Simulation summary

- MnAs (P63/mmc): r²SCAN largest atomic moment 4.06 μB, magnetisation 1.28 T, size of the spin polarisation at Fermi level 50 %, lead of parallel spins over the best other order 41 meV per magnetic atom; vs expt.: MnAs (NiAs type, P63/mmc): ordered moment = 3.5 μB (powder, for Mn, 130 K, magnetic form factor extrapolated to zero scattering vector, neutron diffraction); MnAs (hexagonal, P63/mmc): saturation magnetisation = 0.842 T
- AlRuO4 (I41md): r²SCAN largest altermagnetic splitting 0.78 eV, mean altermagnetic splitting 0.180 eV, lead of the best altermagnetic order over the best other 13.8 meV per magnetic atom